At the DFT (LDA) level, TiTaSi2 in R-3m shows a DOS within ~0.2 eV of E_F of 0.630 states/eV per atom and an average electron speed at the Fermi level of 3.932 10⁵ m/s.

According to DFT-PBEsol, the (11-20) surface of L11 PtCo in R-3m (6.8 Å film) has a work function φ of 4.9 eV.

At the DFT-PBE level, AuCuAl4 in Cmme shows a volume per atom of 16 Å^3/atom.

At the DFT-PBE level, SnSi2C3 in Imm2 (remark: doubtful) shows an ε_s of 12.

At the DFT (LDA) level, InAlO3 in R3c shows a hole effective mass m_h* harmonically averaged over directions of 2.681 m_0.

According to DFT-PBEsol, a Ge-on-Si substitution (next to 4 Ni and 5 Pd) in PdNiSi in Cm (1 in 9) has a DOS within ~0.4 eV of E_F of 0.275 states/eV per atom.

At the DFT-r2SCAN level, the (001) WMo2Si6 surface in C222 (6.6 Å film) shows an average nearest-neighbor distance ⟨d_NN⟩ of 2.516 angstrom, a separation of the film's two opposite outermost atomic planes of 4.453 angstrom and a separation of the closest pair of atoms of 2.440 angstrom.

According to rVV10, a sheet of GeBi2Te4 in R-3m (2 layers) has an ionisation energy of 5.0 eV.

According to DFT-r2SCAN, AgCuSn in I4/mmm has a unit-cell parameter a of 4.184 angstrom, a unit cell dimension c of 12.63 angstrom, a D_calc of 8.716 g/cm3, an average nearest-neighbor distance ⟨d_NN⟩ of 2.712 angstrom and a separation of the closest pair of atoms of 2.692 angstrom.

At the DFT-PBE level, a neutral Ba-site vacancy (site 1 of 2) in BaI2 in P31m (27-atom cell) shows a computed widest band gap in the vicinity of the Fermi level of 2.897 eV and a computed energy separation between the highest filled and lowest empty states of 0.000 eV.

According to DFT-PBEsol, SiGe3N4O2 in P1 has a D_calc of 4.153 g/cm3, an average nearest-neighbor distance ⟨d_NN⟩ of 1.735 angstrom, a unit-cell parameter a of 5.058 angstrom, a cell length b of 5.431 angstrom, a unit cell dimension c of 5.437 angstrom and a mean nearest-neighbour (NN) distance of germanium for a coordination number of 4 of 1.814 angstrom.

According to DFT-PBEsol, the (010) surface of HfZrO4 in Pmmn (5.4 Å film) has an average nearest-neighbor distance ⟨d_NN⟩ of 2.062 angstrom, a separation of the film's two opposite outermost atomic planes of 3.785 angstrom and a separation of the closest pair of atoms of 2.030 angstrom.